Computed values

According to LAK on r2SCAN geometries, an O atom (bonded to 2 In and 2 Zn; 3.82 Å from the defect) at interstitial H (charge +1; as a hydroxyl; nearest metals Zn at 2.3 Å, Ga at 2.4 Å, Zn at 2.4 Å, In at 2.6 Å and Zn at 2.7 Å) in a-InGaZnO4 obtained at a quenching rate of 3 K ps⁻¹ (remark: such values missed their lab check; a learned potential made the glass) has a ¹⁷O QCC (C_Q) of 2.22 MHz.